Calculated properties

Q: What does DFT-PBEsol give for Cs2NaCaF6 (space group Fm-3m) (at 6 GPa) (remark: without LO-TO splitting)?
A: The highest Γ-point phonon frequency is 449 cm^-1.

Task: estimate the RPA@r2SCAN result for CaBiAsO<sub>6</sub> (space group P312).
Answer: formation energy from the elements -1.73 eV/atom